First-principles data

At the transition-state theory on RPBE//r²SCAN+rVV10 level, the etch step (*O)3SiF + HF(g) + H2O(g) → (*O)2SiF2 + *OH + H2O(g) (HF breaking the Si-O back bond, with H2O as the proton's relay; once the site has reacted with 1 HF) on clean α-quartz SiO$_2$(0001) with siloxane-bridge termination (1.44 nm² supercell) (remark: r2SCAN+rVV10 missed its lab check on barriers) shows a log base 10 of the per-second reaction rate constant of the adsorbed species at 25 °C of -2.6.

At the transition-state theory on HSE06-D3(BJ)//r²SCAN+rVV10 with a ωB97M-V cluster correction level, the reaction N-GaEt2* + N2H4 → N-GaEt(NHNH2)* + C2H6 (co-reactant's ligand exchange; following N-H* + GaEt3 → N-GaEt2* + C2H6; the grafted Ga is bonded to one N and one NH2 of the surface) on (0001)-oriented beta-Si$_3$N$_4$ with surface concentrations of 6.0 NH$_2$/nm2 and 6.0 NH/nm2 (1.50 nm² surface cell) (remark: r2SCAN+rVV10 missed its lab check on barriers) shows a base-10 log of the elementary-step rate constant, in s⁻¹, from the adsorbed initial state at 100 °C of -10.5, a base-10 log of the elementary-step rate constant, in s⁻¹, from the adsorbed initial state at 200 °C of -5.5, a base-10 log of the elementary-step rate constant, in s⁻¹, from the adsorbed initial state at 300 °C of -2.2 and a base-10 log of the elementary-step rate constant, in s⁻¹, from the adsorbed initial state at 400 °C of 0.1.

According to transition-state theory on ωB97M-V//r²SCAN+rVV10, the reaction O-AlBr2* + H2O → O-AlBr(OH)* + HBr (co-reactant's ligand exchange; following O-H* + AlBr3 → O-AlBr2* + HBr; the grafted Al is bonded to one O and two OH of the surface) on hydroxylated α-Al$_2$O$_3$ substrate, (0001) face, bridging OH site density 15.3 nm⁻² (surface cell area 1.37 nm²) (remark: r2SCAN+rVV10 missed its lab check on barriers; a lower path may exist; the products lie above the transition state; the saddle may be that of another motion) has a log10[k(400 °C)/s⁻¹], starting from the adsorbed state of 10.1.